DFT results

compound & space group & system & theory & remark & density of states within about 0.2 eV of the Fermi level [states/eV per atom] \\
\hline
Ca3Hf3Cd2C2 & No. 115 & (001) plane strained biaxially by +3%, remaining dimensions unchanged & r2SCAN & doubtful: the average over energy may be far from the value at the Fermi level itself, and can even change the other way & 0.732 \\